## Al3YN4 (space group #8), barium substitutional on yttrium (Ba_Y), an ordered alloy, with the pure elements as reservoirs
rev-vdW-DF2 with HSE06 band edges results
remark: not checked against measurements
midgap formation energy: 5.24 eV
ground-state defect charge for EF − EV = Eg/2: -1 e

## Cl/Si0.5Ge0.5(100)-p(2×2) (buckled dimers) at 8.2 Cl nm⁻², from the clean surface, reaction HCl(g) → Cl(surface) + 1/2 H2(g), 1.23 nm² cell
RPBE//r2SCAN+rVV10 results
remark: r2SCAN+rVV10 missed its lab check on metals; a rebuilt layer, which a real surface needn't reach; one random arrangement of the alloy
cumulative average reaction energy up to this coverage, starting from zero: -0.94 eV

## cluster of 6 In atoms on the bare GaAs(110) surface, lowest form found, unreacted with the surface
PBEsol results
remark: the same calculation in r2SCAN+rVV10 missed its lab check; a larger cell may hold a lower, longer shape; the program warned about an electronic state; the flat form isn't level
single-atom removal energy, referenced to an isolated adatom on the surface: 0.67 eV

## ordered Ga0.25Al0.75P (space group #215), bismuth substitutional on gallium (Bi_Ga), an ordered alloy
DD-RSH-CAM results
shortest Bi–P separation, defect charge +2: 2.58 angstrom
Bi off-site displacement, q = +2: 0.00 angstrom
shortest Bi–P separation, defect charge +1: 2.63 angstrom
Bi off-site displacement, q = +1: 0.01 angstrom
shortest Bi–P separation, defect charge 0: 2.69 angstrom
Bi off-site displacement, q = 0: 0.01 angstrom

## h-BN, oxygen-nitrogen pair (O_N–N_B), at the measured lattice, charge +1, Cs symmetry
RPBE results
mean separation of the defect's nitrogen atom from 2 neighbouring nitrogen atoms: 1.332 angstrom
average distance between the defect O atom and 2 neighboring B atoms: 1.392 angstrom

## amorphous In-Zn oxide (In:Zn = 1:2), O atom (bonded to 2 In and 2 Zn; 2.59 Å from the defect) at an O vacancy holding one H (charge +1; as H on metal; the missing O was bonded to 2 In and 2 Zn; nearest metals Zn at 1.9 Å, In at 2.1 Å, In at 2.2 Å, Zn at 2.7 Å and Zn at 3.4 Å)
HSE06 on r2SCAN geometries results
remark: such values missed their lab check; a learned potential made the glass; includes a lasting rearrangement of the glass
¹⁷O C_Q: -2.14 MHz

## O3 adsorbed on GaN(10-10), with one NH2 on each top Ga and one H on each top N, coverage 1.01 per nm², intact
rev-vdW-DF2//r2SCAN+rVV10 results
remark: not checked against measurements; at best metastable, as a reacted form is lower in r2SCAN+rVV10
electronic adsorption energy ΔE_ads, exothermic negative: -0.67 eV

## H2 adsorbed on the MeCp-precovered Ru(0001) surface (2.5 MeCp/nm²), 1.59 nm² cell
rev-vdW-DF2 results
remark: an adsorbed state may be short-lived
sum of net atomic Bader charges over the adsorbate: -0.11 e
ΔΦ_ads: -0.05 eV
highest adsorbate normal-mode frequency (harmonic approximation): 2013 cm⁻¹

## dissociation of [Pb(H2PO4)(H2O)4]⁺ into [Pb(HPO4)(H2O)4] and H⁺ in aqueous solution, ligand, in any protonation state: phosphate
r2SCAN-D4/SMD//B3LYP-D4 with no outer waters and a literature proton hydration energy results
remark: the same calculation in ωB97M-V/SMD missed its lab check; the method's mean absolute error on like measurements is 4.0 log units
acidity constant pK_a at 25 °C: 3.8

## amorphous mixed oxide of indium, gallium and zinc in the atomic proportions 2:1:2, O atom (bonded to 3 In and 1 Zn; 2.77 Å from the defect) at interstitial H (charge -1; as H on metal; nearest metals Zn at 1.7 Å, Ga at 2.0 Å, Zn at 2.0 Å, Ga at 3.1 Å and Zn at 3.2 Å)
LAK on r2SCAN geometries results
remark: such values missed their lab check; a learned potential made the glass; usually not the lowest form at this charge
¹⁷O C_Q: -2.34 MHz

## Ga on Hf's site near the interface of amorphous HfO2 on amorphous In3GaZn2O8, 1.9 Å into the amorphous HfO2 from interface 1, at a site bonded to 8 O
r2SCAN results
remark: one site in one model; includes a wider rearrangement of the stack; involves a charge at which the stack's own anions bond to each other; not converged with the cell's size; the same calculation in HSE06 missed its lab check
effective U for charge state 0: -0.54 eV

## bare monoclinic HfO2(001), O atom (bonded to C and Si, and to Hf of the surface) of intact adsorbed Si(OEt)4, coverage 0.95 per nm²
HSE06 ΔSCF on r2SCAN+rVV10 geometries results
remark: its lab check passed, but had no case like this; the surface is metastable, as it has a lower form; partly dissociated, with a bond stretched by over 18%; at best metastable, as a reacted form is lower
BE(O 1s) relative to E_vac of the surface prior to adsorption (single-line experimental calibration): 537.99 eV
XPS chemical shift of O 1s from the substrate component: 1.95 eV